Calculated properties

Task: estimate the vdW-DF-cx result for a neutral Pd-on-Sn antisite in La2Pd2ZnSn (Pc) (24-atom cell, from the pure elements) (remark: doubtful: it includes the strain energy of another functional's geometry).
Answer: formation energy 0.05 eV

Q: What does PET-OMAD-S (machine-learned potential) give for Ge₃SiSn₂(112̄0) surface (P3m1, no. 156) (film thickness: 8.5 Å, termination: H)?
A: The surface energy relative to the bulk and H2 molecules is 0.281 J/m².

Q: What does r2SCAN give for the (110) surface of chalcopyrite CdGeAs2 (I-42d) (12.6 Å film)?
A: The electron affinity is 4.37 eV.

Task: estimate the LDA result for AgAlSSe (Cc).
Answer: mean electron effective mass 0.18 electron masses

Q: What does PET-OMAD-S (machine-learned potential) give for a neutral vacant Ba site (Va(Ba)) in BaPPt (P2₁3, no. 198) (24-site supercell, all Δμ = 0 relative to the elemental phases)?
A: The formation energy is 2.81 eV.

Q: What does r2SCAN give for C₃TaW₂(112̄0) surface (P6̄m2, no. 187) (7.3 Å slab)?
A: The density of states within about 0.2 eV of the Fermi level is 0.514 states/eV per atom.

Q: What does PBE give for the (11-20) surface of InGa4P3As2 (R3m) (7.9 Å film) (remark: doubtful: it includes the strain energy of another functional's geometry)?
A: The surface energy is 0.59 J/m².

Task: estimate the PBEsol result for Al₃O₆Sc (R3, no. 146).
Answer: lattice constant a 4.918 Å and lattice constant c 13.22 Å

Q: What does PBEsol give for AuCuTe(010) surface (Cmcm, no. 63) (8.9 Å slab)?
A: The work function is 4.28 eV.

Task: estimate the PBE result for IrNa₄O₄ (I4/m, no. 87).
Answer: computed band gap 0.00 eV

Task: estimate the r2SCAN+D3(BJ)-ATM result for NbO₈Sc₂Ta (Cmmm, no. 65).
Answer: formation energy -3.39 eV per atom

Task: estimate the LDA result for an ultrathin sheet of Ge₂S₅Sb₂ (P3̄m1, no. 164) (2-layer).
Answer: computed smallest direct gap 0.248 eV

Task: estimate the r2SCAN+D3(BJ) result for substitutional As on the Te site (As(Te)) (site 3 of 5) in Mo₂Se₃Te₅W₂ (Pm, no. 6) (1-in-10 replacement).
Answer: substitution energy 0.55 eV

Q: What does PBE give for CrMoO₆Sr₂ (P4/mmm, no. 123) (remark: not the ground state)?
A: The net magnetic moment is 0.20 μB per atom.

Task: estimate the optB88-vdW result for filled skutterudite As₁₂LaOs₄.
Answer: density of states within about 0.4 eV of the Fermi level 0.297 states/eV per atom

Task: estimate the EAM (force field) result for B19 PtTi(001) surface (Pmma, no. 51) (14.5 Å slab).
Answer: surface energy 1.60 J/m²